Simulation summary

| formula | space group | system | theory | result |
|---|---|---|---|---|
| Si₂C | I4̄m2 | arsenic incorporated on the silicon sublattice (next to 4 C), 1 out of 20 | TM | density of states within about 0.4 eV of the Fermi level 0.175 states/eV per atom |
| RbLuO₂(112̄0) surface | P6₃/mmc | 5.1 Å thick layer | DFT-HSE06 | calculated smallest direct gap 2.502 eV |
| CaPtSi | P2₁3 | tin incorporated on the silicon sublattice, 1 out of 16 | vdW-DF-cx | density of states within about 0.4 eV of the Fermi level 0.328 states/eV per atom |
| SnPS₃ | R3̄ | nanosheet, 1-layer slab | DFT-r2SCAN | electron affinity 4.04 eV |
| HfZrMoIr(110) surface | F4̄3m | 9.2 Å thick layer | DFT-PBEsol | work function 4.36 eV |
| YPo(101̄0) surface | Fm3̄m | 5.1 Å thick layer | DFT-r2SCAN | mean distance to the nearest neighbour 3.165 Å; distance between the film's outermost nuclei 4.309 Å; shortest distance between two atoms 3.103 Å |
| Mn₂Fe₃Co₂ | - | (110)-oriented film, thickness ≈ 11 Å, indices referred to the ordered cell, Ni substituted for the outermost Co | DFT-HSE06 | calculated band gap 0.00 eV |
| RbCo₃O₆(010) surface | C2/m | 4.2 Å thick layer | DFT-HSE06 | ionization energy 6.99 eV |